Benchmark for C15 CeMg2

Density: experiment: 3.907 g/cm³ | calculated: DFT-PBEsol 4.086 g/cm³
Band gap: experiment: 0 eV (MgCu2 type, a metal, no gap) | calculated: DFT-PBE 0.00 eV; r2SCAN+rVV10 0.00 eV; DFT-PBEsol 0.00 eV
Lattice constant a: experiment: 8.7 Å (MgCu2 type) | calculated: DFT-PBEsol 8.498 Å